Computed values

With LAK on r2SCAN geometries, we obtain for an O atom (bonded to 1 In and 2 Ga; 3.15 Å from the defect) at an O vacancy holding one H (charge +1; as H on metal; the missing O was bonded to 2 Ga and 1 Zn; nearest metals Ga at 1.8 Å, Zn at 1.8 Å, Ga at 2.9 Å, Zn at 3.8 Å and Ga at 3.9 Å) in amorphous InGaZnO4 (remark: such values missed their lab check; a learned potential made the glass) a quadrupole coupling C_Q of ¹⁷O of 5.46 MHz.
Calculations on wurtzite AlN with Zn on 4.17% of the cation sites and V on 2.08% of the cation sites (stress-free, one quasi-random Al45Zn2VN48 cell) with r2SCAN+rVV10 (remark: this method missed its lab check) yield an electromechanical coupling kt² of 6.5 %.
Calculations on the aqueous oxidation of the Si-Si bond of Si(SiH3)F2-SiH3 (a cluster model of silicon) by H2O2 with F⁻ (3 further explicit waters, etchant at 1 mol/L, its parts already together, multistep oxidation) with r2SCAN-D4/SMD//B3LYP-D4 (remark: this method missed its lab check) yield a Gibbs energy of the reactant complex relative to the separated reactants (25 °C) of 19.2 kJ/mol, a Gibbs energy of the first transition state relative to the separated reactants (Si-O forms and 2 H transfers, 25 °C) of 7.9 kJ/mol, a Gibbs energy of the intermediate relative to the separated reactants (adduct, 25 °C) of -2.3 kJ/mol, a Gibbs energy of the second transition state relative to the separated reactants (Si-O forms, Si-Si breaks, O-O breaks and 3 H transfers, 25 °C) of -3.7 kJ/mol and a Gibbs energy of the product complex relative to the separated reactants (25 °C) of -553.0 kJ/mol.
With ωB97M(2) with measured sublimation enthalpies and rev-vdW-DF2's formation energy of the solid, we obtain for the reaction Pt(CH3)2(cod)(g) + SiH4(g) → PtSi(s) + 5 C2H2(g) + 6 H2(g) (cod: 1,5-cyclooctadiene) (remark: the same calculation in ωB97M-V missed its lab check) a reaction enthalpy at 298 K of 9.55 eV.
With rev-vdW-DF2, we obtain for the surface reaction CH2C(O)O_ads → CH2_ads + CO2_ads over Ni(111) (remark: this method missed its lab check) an activation barrier from the adsorbed reactant of 0.66 eV.
With PBEsol on r2SCAN geometries, we obtain for the intrinsic stacking fault on (111) in Cu [Fm-3m] (under 2% compressive biaxial strain in the plane) (remark: not checked against measurements) a fault energy of 39.6 mJ/m².
With r2SCAN+rVV10, we obtain for orthorhombic Pca2_1 Hf0.5Zr0.5O2 with Gd and Ti on 6.25% and 3.12% of the cation sites and compensating V_O on 1.56% of the O sites (stress-free, one quasi-random Zr15Hf14Gd2TiO63 cell, uniform polarization reversal with the polar and spacer layers swapping roles) a mean travel of the anions relative to the cations of 0.528 Å and an effective charge of an anion over its travel of -1.96 e.
Calculations on an As dangling bond (backed by one As, one Ga and one In) near the interface of Al2O3 on As-terminated In0.5Ga0.5As(001) (1.3 Å into the In0.5Ga0.5As from interface 1, the upper As-terminated (001) face of In0.5Ga0.5As against Al2O3, total charge +1, reaction: As-H + H in a bond of the channel → bare As + H2) with HISS + transition-state theory with a kT/h prefactor (remark: one path at one site in one model; the bonds that change differ from those named; the reactants have a lower arrangement; a lower spin state wasn't relaxed; not checked against measurements) yield a log10 of the zero-point-corrected forward rate per second (at 125 °C) of -12.7 and a log10 of the zero-point-corrected forward rate per second (at 400 °C) of -2.0.
Calculations on thermal ALD of CoSi on Co/Si-terminated CoSi(100) using CoCl2 and then SiH3N(CH3)2 (doses: 10 Pa for 2 s then 100 Pa for 10 s, with 5 s purges) with a mean-field microkinetic model on RPBE//rev-vdW-DF2 (worse than guessing on published processes) (remark: this model missed its lab check; growth from the precursor alone may be false; some by-products' volatility is assumed; saturation is unsure, as dense layers rebuild the surface; self-limited growth, off the film's composition, with solid C favoured; the amount may depend on the film's assumed reach) yield a net Co growth per cycle (200 °C) of 14 atoms/nm², a net Si growth per cycle (200 °C) of 27 atoms/nm², a net Co growth per cycle (300 °C) of 24 atoms/nm², a net Si growth per cycle (300 °C) of 48 atoms/nm², a net Co growth per cycle (400 °C) of 24 atoms/nm² and a net Si growth per cycle (400 °C) of 48 atoms/nm².
With r2SCAN meta-GGA, we obtain for an In dangling bond (backed by two P and one O) with added H near the interface of Al2O3 on In-terminated InP(001) (0.4 Å into the InP from interface 1, the upper cation-terminated (001) face of InP against Al2O3) (remark: one site in one model; includes a wider rearrangement of the stack; a lower structure may be missing; not checked against measurements) a binding energy (positive if bound) relative to a free H atom (Fermi level at the VBM of InP) of 1.83 eV and a binding energy (positive if bound) relative to a free H atom (Fermi level at mid-gap of InP) of 2.33 eV.
Calculations on F⁻-induced Si–Si bond scission in the silicon model cluster SiH2(OH)–SiF3 in water (3 further explicit waters, etchant at 1 mol/L, associative path) with ωB97M-V/SMD//B3LYP-D4 (remark: this method missed its lab check) yield an electronic energy of the fourth transition state relative to the separated reactants (Si-O forms and H transfer) of -62.6 kJ/mol and an electronic energy of the product complex relative to the separated reactants of -144.4 kJ/mol.
With transition-state theory on HSE06-D3(BJ)//r2SCAN+rVV10, we obtain for the reaction N-H* + Hf(MeCp)2Me(OMe) → N-Hf(MeCp)2(OMe)* + CH4 (Hf(MeCp)2Me(OMe) = methoxo(methyl)bis(methylcyclopentadienyl)hafnium) at a full inhibitor layer of acetic acid (bound by AcOH + NH2* → C2H3O2* + NH3; 4.3 per nm²) on amorphous Si3N4 with surface densities of 4.3 NH2 and 4.3 NH per nm² (1.16 nm² cell, gas at 10 Pa) (remark: not checked against measurements; a spectator ligand has slipped on or left its metal; its edge-sharing tetrahedra may be unusually reactive; one patch of a glass that a learned potential made; the slab has a lower form; with estimated vibrations) a log10 of the net rate per site in s⁻¹, ignoring competing reactions (150 °C) of -27.4, a log10 of the net rate per site in s⁻¹, ignoring competing reactions (250 °C) of -23.1 and a log10 of the net rate per site in s⁻¹, ignoring competing reactions (350 °C) of -20.1.